compound, symmetry, system, functional, remark, result
RaMgPH, P3m1, -, PET-MAD-S 1.6 (machine-learned potential), -, lowest optical phonon frequency at Γ (imaginary shown as negative) 102.5 1/cm
Ge₂H₆O₂Se, Cmcm, -, rVV10, -, lowest optical phonon frequency at Γ (imaginary shown as negative) -48.06 1/cm
TiPt₂Al, P4/mmm, -, PET-OMat-S (machine-learned potential), -, lowest optical phonon frequency at Γ (imaginary shown as negative) 75.22 1/cm
V₁₁Fe, Immm, -, DFT (PBEsol), -, lowest optical phonon frequency at Γ (imaginary shown as negative) 145.2 1/cm
RuAg3Co2, P3m1, -, PET-OMat-S (machine-learned potential), -, lowest optical phonon frequency at Γ (imaginary shown as negative) 37.65 1/cm
La₄AsSe₇, P4̄m2, -, r2SCAN meta-GGA, -, lowest optical phonon frequency at Γ (imaginary shown as negative) 41.06 1/cm
Nb₂RuTi₃, P6₃/mmc, -, HSE06 hybrid DFT, -, lowest optical phonon frequency at Γ (imaginary shown as negative) 124.0 1/cm
Hg5STe4, Imm2, -, DFT (PBEsol), -, lowest optical phonon frequency at Γ (imaginary shown as negative) 17.88 1/cm
SnTiCl6, Fm-3m, -, DFT-LDA, -, lowest optical phonon frequency at Γ (imaginary shown as negative) -54.63 1/cm
LuOH, R3̄m, -, GAM, -, lowest optical phonon frequency at Γ (imaginary shown as negative) 94.52 1/cm
CoMnS₃, P2₁/m, -, PET-OMat-S (machine-learned potential), -, lowest optical phonon frequency at Γ (imaginary shown as negative) 110.0 1/cm
FePd, Pmma, -, EAM (force field), -, lowest optical phonon frequency at Γ (imaginary shown as negative) 92.82 1/cm
ZrV₆Mn₂, C2/m, -, PET-OMat-S (machine-learned potential), -, lowest optical phonon frequency at Γ (imaginary shown as negative) 84.54 1/cm
Pd₂AuNiSn₄, P3̄m1, -, MACE-MPA-0 (machine-learned potential), -, lowest optical phonon frequency at Γ (imaginary shown as negative) 57.29 1/cm
C₁₄H₉I, Pnma, at 3 GPa, r²SCAN+D3(BJ), -, lowest optical phonon frequency at Γ (imaginary shown as negative) 23.27 1/cm
Fe4Sb5O13, P-1, -, MACE-MPA-0 (machine-learned potential), not the ground state, lowest optical phonon frequency at Γ (imaginary shown as negative) 50.34 1/cm
Cs₂NbVS₄, P6̄m2, -, SevenNet-0 (machine-learned potential), -, lowest optical phonon frequency at Γ (imaginary shown as negative) 30.72 1/cm
PtPd₂NiGe₄, Pm, -, SOGGA, -, lowest optical phonon frequency at Γ (imaginary shown as negative) 82.90 1/cm
HfPdCuIn, F4̄3m, -, SevenNet-0 (machine-learned potential), -, lowest optical phonon frequency at Γ (imaginary shown as negative) 81.94 1/cm
ordered GaP₀.₅As₀.₅, P4̄m2, on the lattice of In2PAs, GFN1-xTB (tight binding), -, lowest optical phonon frequency at Γ (imaginary shown as negative) 81.93 1/cm
MgBeZn₂O₄, I4̄2m, -, DFT (PBEsol), -, lowest optical phonon frequency at Γ (imaginary shown as negative) 164.6 1/cm; direction-averaged optical dielectric constant 3.822; directionally averaged long-wavelength refractive index 1.955; refractive index difference ne − no 0.003
LiScSe₂, P3m1, -, r2SCAN meta-GGA, -, lowest optical phonon frequency at Γ (imaginary shown as negative) 110.0 1/cm
GeBi₂Se₂Te₂, R3̄m, -, DFT-LDA, -, lowest optical phonon frequency at Γ (imaginary shown as negative) 30.24 1/cm
Au₂GeSe₃, Imm2, -, PET-OMat-S (machine-learned potential), -, lowest optical phonon frequency at Γ (imaginary shown as negative) 22.31 1/cm